Calculated properties

When a Ge substitutional on Tl (8-fold site) in shandite-type Pd3Tl2S2 (1/8 substitution) is calculated with optB88-vdW, the electronic DOS in a window of about ±0.4 eV centered on the Fermi energy is 0.531 states/eV per atom.
When trigonal Au1 In2 Ni2 [P3m1] is calculated with r2SCAN meta-GGA, the electronic DOS in a window of about ±0.4 eV centered on the Fermi energy is 0.538 states/eV per atom.